DFT results

| Formula | System | Functional | Remark | Result |
|---|---|---|---|---|
| gaseous TeMe(NHtBu)⁻ | doublet, anion of: (tert-butylamido)(methyl)tellurium | ωB97X-D3(BJ) | - | Hirshfeld charge of the tellurium atom -0.35 e; charge on the methyl ligand from Hirshfeld population analysis -0.17 e; Hirshfeld charge of the NHtBu ligand -0.48 e; Hirshfeld ρs(Te) 0.48; Hirshfeld spin population on CH₃ 0.03; Hirshfeld Nα − Nβ on the tert-butylamido ligand 0.49 |
| gaseous TeH(OtBu)⁺ | doublet, cation of: (tert-butoxo)hydridotellurium | ωB97X-D3(BJ) | the ion is at best metastable | Hirshfeld charge of the tellurium atom 0.72 e; Hirshfeld charge q of the H atom bonded only to the central Te 0.07 e; net charge on the t-BuO group from Hirshfeld population analysis 0.21 e; Hirshfeld ρs(Te) 0.72; Hirshfeld ρs of the terminal H at the central Te 0.01; Hirshfeld ρ_spin(OtBu) 0.27 |
| gaseous TeH(NiPr2)⁺ | doublet, cation of: (diisopropylamido)hydridotellurium | ωB97X-D3(BJ) | the ion is at best metastable | Hirshfeld charge of the tellurium atom 0.49 e; Hirshfeld charge q of the H atom bonded only to the central Te 0.05 e; Hirshfeld group charge of the N(i-Pr)₂ ligand 0.46 e; Hirshfeld ρs(Te) 0.41; Hirshfeld ρs of the terminal H at the central Te 0.01; Hirshfeld spin population on the diisopropylamido ligand 0.58 |